DFT results

We ran r2SCAN on the V-Ni compound VNi2 (space group Cmcm, orthorhombic) and found that its theoretical density is 8.40 g cm⁻³, its cohesion energy is 4.87 eV atom⁻¹ and its electronic DOS g(E_F) is 0.701 per eV per atom.

When Zr2TiMo4CrN3 (space group P4/mmm, tetragonal) is calculated with PBEsol, the magnetic moment per atom is 0.0 μ_B/atom.

We ran r2SCAN on a (112)-oriented surface of Ti-Cr-Ga compound Ti2CrGa5 (space group P4/mmm, tetragonal) and found that its specific surface energy is 1.1 J m-2.

When GeWO5 (space group Ima2, orthorhombic) is calculated with r2SCAN+rVV10, the magnetic moment per atom is 0.0 μ_B/atom.